Calculated properties

Cs4Sn3I12 in R-3m / r²SCAN+rVV10 / V/N 44.5 Å³ per atom
NiCoSe4 in P21/c / DFT-r2SCAN (remark: the magnetic order is undecided) / maximum local magnetic moment 1.17 μ_B / absolute value of the spin polarization at EF 0.0 %
cubic MnNi3P2 in Pn-3m, double counting: fixed, kelvin: 600 / PBEsol+DMFT at 600 K with a fixed double counting, paramagnetic / DMFT-calculated electronic gap of the paramagnet 0.0 eV / DFT+DMFT mass enhancement factor 1.7 / coefficient of the T-linear electronic heat capacity per formula unit in DMFT 12.9 mJ/(mol K²) / largest long-lived local moment along one axis in paramagnetic DMFT 1.0 μ_B / largest DMFT instantaneous local moment m_inst along the spin quantisation axis 2.23 μ_B
monoclinic bismuth manganite in C2/c / DFT-PBE / V/N 12.5 Å³ per atom
RbLiSiP2 in Cmme / G0W0@r²SCAN / minimum direct G0W0 band gap (r2SCAN starting point) 2.98 eV / smallest vertical gap minus band gap by single-shot GW on r2SCAN orbitals 0.71 eV
trigonal Ta2CH2 in P-3m1 / DFT-r2SCAN / bulk modulus B0 232 GPa
Ag2MnGeS4 in I-4 / DFT-r2SCAN / theoretical density 4.43 g cm⁻³ / formation energy ΔEcp relative to the most competing phases -8 meV per atom / cohesive energy of the solid 3.60 eV/atom
PbMgGe2O6 in R-3 / DFT-HSE06 / theoretical bandgap 4.29 eV